| Compound | Case | Method | Remark | E<sub>ads</sub> before reaction (negative = bound) [eV] | Energy of reaction between isolated reactants and isolated products [eV] | E<sub>rxn</sub> with the gaseous product still adsorbed, relative to the separated reactants [eV] | E<sub>des</sub> of the gaseous product [eV] |
|---|---|---|---|---|---|---|---|
| H-covered Ge(111) | reaction SiCl4(g) + H* → SiCl3* + HCl(g) (exchange with a surface group; the two bonds swap partners) at a surface Ge atom, 1.25 nm² simulation cell | HSE06-D3(BJ)//r2SCAN+rVV10 with a CCSD(T) cluster correction | not checked against measurements | -0.35 | 0.19 | -0.02 | 0.21 |